DFT results

r2SCAN gives CaB2TeO6 (Pna21) a V/N of 12.3 Å^3/atom.